Simulation summary

Crystal, Symmetry, System, Theory, Remark, Result
AlN(10-10) passivated with one NH2 group per top-layer Al and one H atom per top-layer N, -, "reaction N-AlEt2* + H → N-AlEt(CH2CH2)* + H2 (hydrogen abstraction by a radical; following N-H* + AlEt3 → N-AlEt2* + C2H6; the grafted Al is bonded to one N and one NH2 of the surface), 0.93 nm² cell", r2SCAN+rVV10, -, H-H distance at the transition state (a bond that the reaction forms) 1.04 Å; TS bond length of the scissile C-H bond 1.25 Å; lower bound on the imaginary frequency of the transition state 866 cm-1
reaction Ru(C6H6)(chd)* + O* → Ru(cyclo[CCHCHCHCHCH])(chd)* + OH* on Ru(0001), -, "chd: 1,3-cyclohexadiene", rev-vdW-DF2, this method missed its lab check, activation barrier from reactants adsorbed at infinite separation 1.47 eV
non-crystalline HfO2 with 6.7 surface OH groups per square nanometer, -, "reaction [C6H6N]* + HfCp2Cl2 → Cl* + [C6H6N]Hf(C5H5)2Cl (HfCp2Cl2 = dichlorobis(cyclopentadienyl)hafnium) at a full inhibitor layer of aniline (bound by aniline + OH* → C6H6N* + H2O; 4.2 per nm²), less one molecule per cell,, 1.19 nm² cell", ωB97M-V//r2SCAN+rVV10, "not checked against measurements; from a constrained structure, not a true saddle; one patch of a glass that a learned potential made", apparent barrier (transition state vs. separated reactants) 0.90 eV; activation barrier from the adsorbed state 2.00 eV
Si diffusion in fcc Al (bulk), -, -, r2SCAN, this method missed its lab check, "energy difference between substitutional Si and the most stable state of Si there 0.00 eV; relative energy of the substitutional Si–vacancy pair on Al sites, referenced to the most stable Si state there 0.66 eV"
"rearranged form of amorphous Si3N4 with F and NH, after replacing 1.7 N per nm² by 3 F each", -, "removal of one surface atom as SiF4(g), 1.16 nm² cell", HSE06//r2SCAN+rVV10, "not checked against measurements; a rebuilt layer, which a real surface needn't reach; an upper bound; one patch of a glass that a learned potential made", "energy cost of removal at the easiest site found, with any ligands abstracted from the surface 4.60 eV"
Al4Ca, I4/mmm, Ca vacancy, RPBE, the same calculation in r2SCAN missed its lab check on diffusion in compounds; a lower path may exist, "E_m in the basal plane 2.59 eV; activation energy for diffusion in the basal plane (formation + migration), stoichiometric crystal at 300 °C 3.04 eV"
2H-WS2, "P63/mmc, no. 194", "gold at the tungsten position (Au_{W}), with the pure elements as reservoirs", HSE06, a hybrid suits this metal reservoir poorly; not checked against measurements, formation energy with the Fermi level at midgap 7.16 eV; most stable charge state with the Fermi level at midgap -1 e; E_form at the VBM (q = 0) 7.46 eV; E_form at the VBM (q = -1) 7.96 eV
cyclo[C(CO)CHCHCHCH]* → cyclo[CCHCHCHCH]* + CO* on the Rh(211) surface, -, -, harmonic transition-state theory on optB88-vdW//rev-vdW-DF2, the same calculation in rev-vdW-DF2 missed its lab check on barriers, "log10(k_1/s⁻¹), forward step, T = 200 °C 6.5; log10(k_1/s⁻¹), forward step, T = 300 °C 7.8; log10(k_1/s⁻¹), forward step, T = 400 °C 8.7; log10(k_rev/s⁻¹) at 300 °C, per site at unit coverages 0.4; log10 of the reaction probability per incident gas molecule at 300 °C 0.0"